Calculated properties

compound & symmetry & theory & remark & optical absorption edge at 1 μm⁻¹ (direct transitions only) [eV] & calculated E_onset − Eg [eV] & optical absorption edge at 10 μm⁻¹ (direct transitions only) [eV] & α_dir(589 nm) [per μm] & theoretical maximum power conversion efficiency of a 0.5 μm thick solar cell from direct absorption [%] \\
\hline
C₁₀H₁₈N₄O₃ & Cmcm, No. 63 & r2SCAN+rVV10 shifted to the HSE06 gap & - & 3.88 & 0.02 & 4.31 & 0.00 & 0.1 \\
GaAl(BO₃)₂ & R-3, No. 148 & r2SCAN shifted to the HSE06 gap & - & 7.07 & 0.01 & 8.04 & 0.00 & 0.0 \\
C₁₀H₁₂N₂O₂S & P-1, No. 2 & r2SCAN+rVV10 shifted to the HSE06 gap & - & 4.54 & 0.18 & 4.76 & 0.00 & 0.0 \\
NaTbSeS & R3m, No. 160 & r2SCAN shifted to the HSE06 gap & 4f levels left out & 3.69 & 0.90 & 3.79 & 0.00 & 0.4 \\
Na2Mg2O3 & P21/c & r2SCAN shifted to the HSE06 gap & - & 4.44 & 0.23 & 5.06 & 0.00 & 0.0 \\
Bi₃O₄F & R-3m, No. 166 & r2SCAN shifted to the HSE06 gap & - & 3.47 & 0.12 & 4.15 & 0.00 & 1.2 \\
K5ClF4 & R-3m & r2SCAN shifted to the HSE06 gap & - & 7.09 & 1.02 & 8.09 & 0.00 & 0.0 \\
NaGd₂F₇ & R-3m, No. 166 & r2SCAN shifted to the HSE06 gap & - & 9.06 & 0.16 & 9.74 & 0.00 & 0.0 \\
Ba2ReO5(OH) & Cm & r2SCAN shifted to the HSE06 gap & - & 4.20 & 0.29 & 4.50 & 0.00 & 0.0 \\
Mn₂HfSnO₆ & R3, No. 146 & r2SCAN+U shifted to the HSE06 gap & - & 4.11 & 0.50 & 5.05 & 0.00 & 0.2 \\
BaGa2SiSe6 & P1 & r2SCAN+rVV10 shifted to the HSE06 gap & - & 3.41 & 0.37 & 3.65 & 0.00 & 1.7 \\
C₁₈H₁₁ClN₂S & P-1, No. 2 & r2SCAN+rVV10 shifted to the HSE06 gap & - & 3.63 & 0.05 & 4.00 & 0.00 & 0.8 \\